DFT results

| Compound | Symmetry | System | Method | Result |
|---|---|---|---|---|
| K₂CdZnP₂ | P6̄m2 | - | r2SCAN meta-GGA | mh* (harmonic average over directions) 0.187 mₑ |
| Sc₆Ga₂N | Fm3̄m | (001) biaxial strain, ε∥ = +1%, ε⊥ = 0 | r2SCAN meta-GGA | average nearest-neighbour interatomic distance 2.380 angstrom; shortest Ga nearest-neighbour distance 3.118 angstrom; maximum distance from Ga to its first-shell neighbors 3.134 angstrom |